Within rev-vdW-DF2, MoOF* dissociation to MoF* + O* on C/Mo(110) with 8.9 C atoms/nm² (in-plane cell area 1.12 nm²) (remark: the layer has a lower arrangement that the search missed; the surface itself rearranges; the layer rearranges into a higher form than its reference, and a lower one may exist; may include a further rebuilding of the surface) is found to have a Mo-O distance in the transition state (breaking bond) of 3.21 Å, a magnitude of the transition state's imaginary frequency (rigid slab) of 110 cm-1, a net Bader charge on the adsorbate in the transition state of -0.71 e and a zero-point correction to the forward barrier of -0.01 eV.